DFT results

We ran r2SCAN, for the best-conducting or the mean polarisation on ZrInAl (I41/amd) (remark: above a zero of ε1 at 0.96 eV that is too damped to count) and found that its energy of the lowest-lying plasmon mode for the most conducting or the mean polarization is 14.48 eV.